{"formula": "TiSn2O6 (titanium tin oxide)", "sg": "No. 136", "xc": "G₀W₀@r²SCAN, before the exciton", "calculated band gap by G0W0, before the exciton [eV]": 3.94}